Ag<sub>2</sub>CdGeS<sub>4</sub> (No. 33) by DFT (r2SCAN) => bulk elastic modulus 59 GPa
In7AlAs8 (F-43m) by r²SCAN+rVV10 => bulk elastic modulus 62 GPa
Ho<sub>3</sub>N<sub>2</sub>Se (No. 194) by DFT (r2SCAN) => bulk elastic modulus 139 GPa
CuInS<sub>4</sub>Sn thiospinel (No. 74) by r²SCAN+rVV10 => bulk elastic modulus 82 GPa
Ba<sub>2</sub>BiInS<sub>5</sub> (No. 36) by r²SCAN+rVV10 => bulk elastic modulus 46 GPa
P<sub>4</sub>Rh<sub>7</sub>Sc<sub>3</sub> (No. 12) by r²SCAN+rVV10 => bulk elastic modulus 201 GPa
Tb3CuSnSe7 (P63) by r²SCAN+rVV10 => bulk elastic modulus 58 GPa
scheelite-type europium(II) molybdate by r²SCAN+U => bulk elastic modulus 76 GPa
Nb13In3 (Amm2) by DFT (r2SCAN) => bulk elastic modulus 157 GPa
CaHo<sub>2</sub>Zn<sub>3</sub> (No. 123) by DFT (r2SCAN) => bulk elastic modulus 55 GPa
zircon-type hafnium silicate by DFT (r2SCAN) => bulk elastic modulus 237 GPa
Ba4Tm6O13 (Iba2) by DFT (r2SCAN) => bulk elastic modulus 106 GPa